Calculated properties

Crystal & Space group & Case & Functional & Remark & Result \\
\hline
AgCu$_{3}$O$_{2}$ & R$\bar{3}$m & lithium replacing silver, 1 out of 4 & PBE & - & mean dopant-site bond length (CN = 2) 1.825 Å; ΔV$_{atom}$/V$_{atom}$ -2.865 % \\
ScNi$_{3}$ & Pm$\bar{3}$m & cobalt replacing nickel, dopant: Co, 16.7% & PBEsol & - & density of states N(E) averaged over approximately E$_{F}$ ± 0.4 eV 1.018 states/eV per atom; spin polarization near the Fermi level -45.02 %; M$_{tot}$ per cell 2.058 μ_B; largest atomic spin magnetic moment 1.099 μ_B \\
Janus SnSSe & P3m1 & sheet, 5 layers & LDA & doubtful: the gap is so narrow that the bands may be inverted & orientationally averaged effective hole mass (harmonic average) 0.390 m_e \\
RuCoAl & Cmcm & - & PET-OMat-S (machine-learned potential) & without LO-TO splitting & highest-frequency Γ mode without LO–TO splitting 397 cm-1 \\
Co$_{2}$Pd & I4/mmm & - & PBEsol & - & volume per atom 12 Å³/atom \\
Hg$_{2}$SSe & P3m1 & (11$\bar{2}$0) slab, 6.4 Å thin film & PBEsol & - & CBM depth below vacuum 4.5 eV \\
scheelite-type RbTcO$_{4}$ & - & - & PBEsol & - & ε(0) 6 \\
SrCaHfGeO$_{6}$ & F$\bar{4}$3m & - & PBEsol & doubtful: the cell and its end members may not have kept one structure & energy of mixing ΔE$_{mix}$ (reference states: Sr$_{2}$HfGeO$_{6}$ and Ca$_{2}$HfGeO$_{6}$, both in space group Fm$\bar{3}$m) 1.985 meV atom⁻¹ \\